DFT results

germanium (Ge) (P2$_{1}$), (001) surface
functional: r²SCAN
VBM depth below vacuum: 4.95 eV
lab value: Ge (Fd-3m): ionisation energy 4.8 eV (photoelectric threshold)

Ca3Mg2As2S2 (R-3m)
functional: r²SCAN
crystal density: 3.03 g/cm^3
energy above the lowest-energy combination of other phases: 27 meV per atom
crystal binding energy relative to isolated atoms: 4.07 eV atom⁻¹

GaCoMn$_{2}$ (P4$_{2}$/mnm)
functional: r²SCAN
atomic volume: 13.1 Å³/atom

zinc monoantimonide (ZnSb) (R-3m)
functional: r²SCAN+D4
magnetic moment: 0.00 μB per atom

VTaGe$_{2}$ (Pbam)
functional: r²SCAN
maximum on-site magnetic moment: 0.37 μ_B
J$_{s}$: 0.02 T
abs(P(E$_{F}$)): 8 %

PbYSr$_{2}$N (P4/mmm)
functional: r²SCAN+rVV10
modulus of rigidity (G): 49 GPa
E: 116 GPa

SrTaCu2As3 (P-4m2)
functional: r²SCAN
magnetic moment: 0.00 μB per atom

Mo$_{2}$Mg$_{7}$O$_{10}$ (C2)
functional: r²SCAN+U
maximum on-site magnetic moment: 1.67 μ_B
J$_{s}$: 0.00 T